orthorhombic AlW₂C₂ in Immm by DFT (r2SCAN) => mean atomic volume 11 Å³ per atom
orthorhombic CaYAuTe₃ in Cmcm by BEEF-vdW => mean atomic volume 30 Å³ per atom